First-principles data

- antipolar orthorhombic (Pbca) ZrO2 with Sn on 6.25% of the cation sites, clamped to the polar phase's (111) plane at 0% biaxial strain, in its own lowest orientation, one quasi-random Zr30Sn2O64 cell: r2SCAN+rVV10 Bader charge of Sn (average) 2.60 e, Bader charge of Zr (average) 2.69 e, Bader charge of O (average) -1.34 e